| formula | system | method | remark | result |
|---|---|---|---|---|
| Cl on O's site in amorphous InGaZnO4 (cooled at 3 K/ps) | at an O site originally bonded to Zn at 2.02 Å, In at 2.07 Å, Zn at 2.10 Å, In at 2.12 Å, Fermi level at the conduction band minimum, against ½Cl2 and ½O2 | DD-PBE0 | a learned potential made the glass; not checked against measurements; one site in one model; includes a lasting rearrangement of the glass | E_f (q = +1) 2.08 eV |
| aqueous cleavage of the Si-O bond of Si(C2H5)(OH)2-OSiH3 (a cluster model of a low-k film or a silane's monolayer) by water | microsolvated by 3 additional waters, in pure water, associative channel | PBE0-D3(BJ)/SMD//B3LYP-D4 | this method missed its lab check; the change with temperature is unreliable | log10 of the Eyring rate constant per bond (s⁻¹) in pure water at 80 °C -4.3; log10 of the Eyring rate constant per bond (s⁻¹) in pure water at 160 °C -3.0 |
| reaction Co(acac)3* → Co(CH3C(O)CHC(CH2)O)(acac)2* + H* on Co/Si-terminated CoSi(100) | acac: acetylacetonate | harmonic transition-state theory on rev-vdW-DF2 | this method missed its lab check on barriers | decadic logarithm of the forward rate coefficient in s⁻¹ at 200 °C 5.4; decadic logarithm of the forward rate coefficient in s⁻¹ at 300 °C 6.5; decadic logarithm of the forward rate coefficient in s⁻¹ at 400 °C 7.3; 300 °C reverse rate constant per site at unit coverages, log10(k/s⁻¹) -3.8; log10 of the reaction probability per incident gas molecule at 300 °C 0.0 |
| sapphire (aluminium oxide) | vacancy-N pair (V_O–N_O), charge +1, C1 symmetry, local vibrational mode: the only one | r2SCAN meta-GGA | its lab check passed, but had no case like this | harmonic vibrational frequency 934 1/cm; harmonic LVM frequency (defect nitrogen as ¹⁵N instead of ¹⁴N) 912 1/cm |
| monoclinic (P21/c) Hf0.5Zr0.5O2 with Be on 3.12% of the cation sites and compensating vacancies on 1.56% of the O sites | clamped to the polar phase's (111) plane at -2% biaxial strain, in its own lowest orientation, one quasi-random Zr16Hf15BeO63 cell | DFT-LDA | not checked against measurements; the monoclinic phase is strongly distorted | orientationally averaged static dielectric constant, clamped cell 22.0; clamped out-of-plane static permittivity, long axis ≈55° and twofold axis ≈55° from the film normal, normal within its acute angle 22.1; mean high-frequency relative permittivity 5.09; smallest principal value of ε_r^S (static) 16.8; median principal value of the static relative permittivity tensor, constant strain 21.8; largest principal static relative permittivity ε^S 27.4 |
| baddeleyite-type hafnium dioxide | O-site Te (Te_O), O sublattice position coordinated by 3 Hf atoms, mean separation 2.08 Å, total spin magnetization 1 μB (charge state +1), 0 μB (charge state 0) | DD-r2SCAN | it has rearranged away from the named sites; one charge is never the lowest (negative U); such values missed their lab check | vertical optical emission energy, conduction band to defect, charge +1 before capture 2.33 eV; vertical electron photoionization energy of the defect in charge state 0 4.49 eV |
| Ge(111), with one H on each top Ge atom | band of the Ge-H stretch of GeH bonded to three Ge (9 modes per cell), 1.2 nm² cell | DFT (PBEsol) | - | intensity-weighted average harmonic wavenumber 1996 1/cm |
| gaseous ScFCl2 | - | PBE0-D3(BJ) | - | permanent electric dipole moment 0.39 D; E_HOMO -9.31 eV; calculated E_LUMO − E_HOMO 6.27 eV; ZPE 11.3 kJ/mol; standard molar entropy S°_m(298 K) 329 J/(mol K); ω of the strongest IR band (harmonic) 716 1/cm |